DFT results

Calculations on TiCl$_{4}$ (I$\bar{4}$2m, No. 121) with PET-OMAD-S+D3(BJ) (machine-learned potential) yield a lowest optical phonon frequency at Γ (imaginary shown as negative) of 65.12 cm^-1.
With HSE06, we obtain for MgPt4AgSb (P4/mmm) a N(E) within ~0.2 eV of E$_{F}$ of 0.188 states/eV per atom, a G$_{H}$ of 57.86 GPa, a polycrystalline Young's modulus (Hill) of 155.4 GPa, an elastic constant C$_{11}$ of 222.9 GPa, an elastic constant C$_{12}$ of 144.1 GPa and an elastic constant C$_{13}$ of 134.9 GPa.
Calculations on CuNO$_{3}$ (R$\bar{3}$c, No. 167) with PBEsol yield a bulk modulus K of 86 GPa.
With r2SCAN, we obtain for Ir$_{5}$Ni (P4/mmm, No. 123) (biaxially strained by -2% in the (110) plane) a lowest optical phonon frequency at Γ (imaginary shown as negative) of 81.49 cm^-1.